Simulation summary

r²SCAN run on C11b MoSi2 with Cu substituted on Mo sites at the (112)[1-10] symmetric tilt grain boundary, one solute atom per 0.82 nm² (remark: not checked against measurements) finished: segregation energy from a substitutional site in bulk MoSi2 (negative if bound) (most stable site) = -0.65 eV